Computed values

1. PbZnBO₃I (#143): DFT (r2SCAN) V/N 21.4 Å³/atom
2. Ar₂Hg (#164): r2SCAN+D4 volumetric mass density 4.40 g/cm^3, energy relative to competing phases 83 meV per atom
3. BaIn4Pb4 (I4/mmm): DFT (r2SCAN) ΔE_f -0.18 eV per atom
4. Ba₃O₂CN₂ (#164): HSE06+D3 ΔE_f -1.78 eV per atom
5. Rb2Mo3O10 (C2/c): hybrid DFT (HSE06) calculated band gap 4.91 eV
6. TaHoCa₂O₆ (#14): hybrid DFT (HSE06) (remark: 4f levels left out) calculated band gap 5.70 eV
7. Sr₂Sb₂O₂Se₃ (#12): r2SCAN+rVV10 with independent particles and HSE06's gap high-frequency dielectric constant ε_∞ in the independent-particle approximation 10.45, variation of the optical absorption onset with polarisation 1.11 eV, maximum theoretical power conversion efficiency (PCE) of a solar absorber layer 500 nm thick 27.4 %, abs. coeff. (589 nm) 25.49 per μm
8. BaPtBi (P63/mmc): DFT (r2SCAN) (remark: the magnetic order is undecided) net magnetic moment μ 0.08 μB/atom